Computed values

crystal, space group, functional, magnetic moment [μ_B/atom]
SmIn2O4Cl, P4/mmm, DFT (PBEsol), 0.59